At the r2SCAN+rVV10 level, ZrCp(NMe2)3 adsorbed on Si(111), with one H on each top Si atom (molecularly adsorbed at 0.87 per nm²) shows a d_min(H_ads···H_surf), nonbonded of 2.25 Å, a largest change in Zr-C bond length on adsorption of 0.043 Å, a largest change in C-H bond length on adsorption of 0.012 Å and a largest change in C-N bond length on adsorption of -0.011 Å.